At the DFT-r2SCAN level, the Hf–vacancy pair moving on the La sublattice in hexagonal lanthanum(III) oxide (P$\bar{3}$m1) (path: the lowest for long-range travel within one plane, charge -2) (remark: a rival form or path lies close; not checked against measurements) shows a lowest principal value of the elastic dipole difference, saddle point minus orientation-averaged ground state (positive = expansive) of 5.3 eV, an intermediate principal component of the activation elastic dipole, saddle point minus orientation-averaged ground state (positive if it expands the crystal) of 8.4 eV and a largest principal value of the saddle-point elastic dipole tensor relative to the orientationally averaged ground-state dipole tensor (positive for lattice expansion) of 24.7 eV.
At the rev-vdW-DF2 level, Ni adsorbed on free-standing single-layer GaS (remark: the same atoms are lower as another defect; an unsure charge correction; such values missed their lab check) shows an ε(-1/-2) − E$_v$ of 2.93 eV, an E$_c$ − ε(-1/-2) of -0.50 eV and a (-1/-2) transition level referenced to vacuum of -3.52 eV.
At the optB88-vdW//rev-vdW-DF2 level, TaBr$_2$(a) + H(a) → TaBr(a) + HBr(a) on TaSi$_2$(10$\bar{1}$2) (Si-terminated) (remark: the same calculation in rev-vdW-DF2 missed its lab check) shows an activation barrier from reactants adsorbed at infinite separation of 1.55 eV.
According to RPBE + dilute-defect thermodynamics, interstitial Sc ($\mathrm{Sc_{i}}$) in ScAl (Pm$\bar{3}$m) (with one aluminum atom dislodged from its original site) (remark: not checked against measurements; may not be converged with the cell's size; may depend on the cell's size; it's magnetic in only some functionals) has an E$_f$,eff (low T, stoichiometric composition) of 3.74 eV.
According to DFT-r2SCAN, a free-standing 2.29 nm thick (110) film of Rh (Fm-3m) (17 atomic layers, 300 K, current along [001]) (remark: not checked against measurements; magnetic here, unlike the bulk, perhaps spuriously; functionals differ widely on its moments) has a conductance per unit width in the ballistic limit (Fermi energy shifted by -0.2 eV) of 43.1 G₀/nm, a conductance per unit width in the ballistic limit (Fermi energy shifted by -0.1 eV) of 44.1 G₀/nm, a conductance per unit width in the ballistic limit (Fermi energy shifted by +0.1 eV) of 47.7 G₀/nm and a conductance per unit width in the ballistic limit (Fermi energy shifted by +0.2 eV) of 46.9 G₀/nm.
According to DFT-PBEsol, wurtzite-structure AlN with an overall cation-site La fraction of 16.7% and the dopants placed only in every other basal plane (no applied stress or strain, Al$_{40}$La$_8$N$_{48}$ cell, mono-domain) (remark: not checked against measurements) has a piezoelectric coefficient e$_{33}$ of 1.25 C/m², a piezoelectric coefficient e$_{31}$ of -0.52 C/m², a piezoelectric coefficient e$_{15}$ of -0.57 C/m² and an e$_{31}$,eff of a substrate-clamped thin film of -0.94 C/m².
At the ωB97M-V with measured sublimation enthalpies level, the reaction MoHCp(CO)3(g) + 5 HCOOH(g) → Mo(s) + 13 CO(g) + 8 H2(g) (remark: this method missed its lab check) shows an enthalpy change of the reaction at 298 K of 8.29 eV.
At the scalar-relativistic Hartree-Fock level, a pair of neutral N and Zr atoms in vacuum (zero of energy at infinitely separated atoms, lowest electronic state obtained) (remark: not checked against measurements) shows a pair potential V(r) at r = 0.15 Å of 9288.6 eV, a pair potential V(r) at r = 0.2 Å of 5442.3 eV, a pair potential V(r) at r = 0.25 Å of 3508.0 eV, a pair potential V(r) at r = 0.3 Å of 2320.5 eV, a pair potential V(r) at r = 0.35 Å of 1582.9 eV and a pair potential V(r) at r = 0.4 Å of 1114.4 eV.